Calculated properties

We ran a mean-field microkinetic model on RPBE//rev-vdW-DF2 (worse than guessing on published processes) on the Ir(MeCp)(cod)/purge/HCOOH/purge thermal ALD cycle for Ir growth on Ir(211) (doses: 10 Pa for 2 s then 100 Pa for 10 s, with 5 s purges, cod: 1,5-cyclooctadiene) (remark: this model missed its lab check; every site acts as a step edge in the model; the precursor already loosens a ligand as it lands; the model has no sink for the precursor's carbon, so any that stays limits growth; self-limited growth) and found that its net Ir loading per cycle at T = 400 °C is 0.58 atoms/nm².